orthorhombic Zr₃InN [Cmcm], point defect O_N, 1 of 6 replaced; MACE-MPA-0 (machine-learned potential); substitution energy: -1.57 eV